DFT results

We ran rev-vdW-DF2 on the reaction MoH2Cp2* → MoH2(Cp)* + (Cp)* on Mo(110) precovered with 6.8 O per nm² (slab cell with a surface area of 1.75 nm²) (remark: this method missed its lab check on clean surfaces' barriers; the clean surface was searched harder than the layer; the clean surface's value is doubtful) and found that its transition-state destabilisation relative to the clean surface, both energies referenced to the gas (positive = less stable) is 1.32 eV.